First-principles data

Formula	Space group	System	Method	Remark	Result
clean (111)-oriented Cu₂O surface	-	O atom (bonded to H and C) of intact adsorbed HCOOH, θ = 0.81 nm⁻²	r2SCAN ΔSCF on r2SCAN+rVV10 geometries	its lab check passed, but had no case like this; another termination may be more stable; the surface is metastable, as it has a lower form; partly dissociated, with a bond stretched by over 18%; includes a rearrangement of the slab; less sure, as electrons probably drifted into a level that the hole pulls down	O 1s core ionization energy (relative to the vacuum level of the surface with no adsorbate, calibrated using one experimental peak) 537.91 eV; O 1s binding energy shift relative to the substrate peak 2.17 eV; relaxation contribution to the O 1s chemical shift with respect to the substrate peak 1.97 eV
GaAlAs₂ (space group P-4m2) in which Zn replaces 6.25% of the Al atoms (6.8×10²⁰ cm⁻³)	-	ordered alloy host, periodically repeated neutral impurities of -42m point symmetry, r2SCAN lattice of the dopant-free host	r2SCAN meta-GGA	not checked against measurements	mean Zn nearest-neighbour bond length 2.440 Å; Zn off-centering distance 0.00 Å; mean bond distance between the atom to be replaced and its first neighbours in the perfect host crystal 2.454 Å
O2 adsorbed on bare anatase TiO2(001)	-	coverage 0.78 per nm², intact	HSE06-D3//r2SCAN+rVV10	not checked against measurements; the real surface's reconstruction is left out; the surface is metastable, as it has a lower form	ΔE_ads (negative means binding) -0.12 eV
aqueous Sn(OH)₃-OSn(OH)₃ + HF₂⁻ reaction (Sn–O cleavage, SnO₂ cluster model)	-	microsolvated by 4 extra waters, 1 mol/L etchant, metal binds the entering ligand first	LC-ωPBE-D3(BJ)/SMD//B3LYP-D4	this method missed its lab check; includes the metal's uptake of water; the metal may hold too few waters; forms with a further bridge, which can be much lower, were left out	relative Gibbs energy of the post-reaction complex (25 °C, separated reactants as zero) -136.8 kJ/mol
Cl-terminated Si₀.₅Ge₀.₅(100)-(2×1) (one Cl per dimer atom)	-	recoil ejection of GeCl from the surface, recoil group: whole GeCl, direction: outward normal, Ge-Si bonds to surface: 3, depth of group's Ge below highest atom: 2.09 Å, cell: 1.22 nm², temperature: 0 K	PBEsol on r2SCAN geometries	not checked against measurements	single-point removal energy of neutral GeCl with no geometry optimization 5.38 eV
tungsten	Pm3̄n, cubic	interstitial Br (Brᵢ) diffusion, P_HBr = P_H₂ = 1 bar, hypothetical dilute solution with compound formation suppressed	PBEsol + harmonic transition-state theory on rescaled r2SCAN geometries and vibrations	not checked against measurements; the small cell strains the saddle, raising its energy	base-10 logarithm of the permeability in atoms per meter per second at 100 °C -115.3; base-10 logarithm of the permeability in atoms per meter per second at 400 °C -56.4; base-10 logarithm of the permeability in atoms per meter per second at 800 °C -29.1
single Al atom adsorbed on monolayer 1T-HfS₂	-	no reaction with the surface	r2SCAN+rVV10	this method missed its lab check	binding energy relative to the free atom (positive = bound) 2.38 eV
amorphous In-Ga-Zn oxide (In:Ga:Zn = 1:4:1)	-	O atom (of a hydroxyl; neighbours Ga at 2.01 Å (which has 5 O), Ga at 2.12 Å (6 O), In at 2.26 Å (5 O); H at 0.989 Å; 0.99 Å from the defect) at interstitial H (charge +1; as a hydroxyl; nearest metals Ga at 2.4 Å, Ga at 2.5 Å, Ga at 2.6 Å, Ga at 2.6 Å and In at 2.7 Å), 1 eV broadening, energy scale calibrated to ZnO's measured peak	r2SCAN with a full core hole	such values missed their lab check; a learned potential made the glass	O K-edge absorption onset at a cross section of 0.25 Mb 533.92 eV; intensity-weighted mean energy of the O K-edge absorption (528–548 eV) 539.74 eV; O K-edge XAS peak position (1st of 2 peaks) 536.9 eV; O K-edge absorption peak energy (2nd of 2 peaks) 540.7 eV